Computed values

When antisite selenium on the sulfur sublattice (Se_{S}) in monoclinic PdGeSeS₂ (space group C2/m, monoclinic) (4i, frac. coords. 0.13 0 0.96, growth conditions minimizing the defect's E_form) is calculated with r2SCAN+rVV10 with HSE06 band edges, the defect formation energy ΔH_D,q (q = 0, E_F = E_V) is -0.07 eV. When a cobalt vacancy (V_{Co}) in monoclinic ScCoSm₂O₆ (space group P2₁/c, monoclinic) (Δμ at the growth limit of lowest defect ΔH_f) is calculated with r2SCAN with HSE06 band edges (remark: further charges may be stable), the formation energy ΔE_f with the Fermi level at the center of the bandgap is 3.03 eV. We ran r2SCAN on the (11-21) surface of SrPt3Al2 (space group P6/mmm) (ending in half a plane of Pt over SrPt2Al2) and found that its perpendicular relaxation of the outermost platinum atoms away from the slab's central plane is -0.44 angstrom. We ran HSE06 on the beryllium–vacancy complex (Be_{Ga}–V_{Ga}) in monoclinic Ga₂O₃ (remark: Be_Ga–v_Ga(+1) can rearrange into a lower defect; a lower state of Be_Ga–v_Ga(+1) may be missing; Be_Ga–v_Ga can rearrange into a lower defect; v_Ga(+1) can rearrange into a lower defect; the host may rearrange around v_Ga(+1); v_Ga can rearrange into a lower defect) and found that its association energy (positive = bound) for (Be_{Ga}–V_{Ga})⁺ formed from Be_{Ga}⁰ + V_{Ga}⁺ is 0.65 eV.